DFT results

Ru (10-11) (P6<sub>3</sub>/mmc) on top of LiTaO<sub>3</sub> (11-20) (R3c) was studied in r2SCAN+rVV10 with HSE06 band edges (remark: this method failed a lab check: a barrier's change between two metals on one substrate), where its E<sub>c</sub> − E<sub>F</sub> at the interface equals 1.52 eV and its E<sub>F</sub> − E<sub>v</sub> at the interface equals 3.73 eV.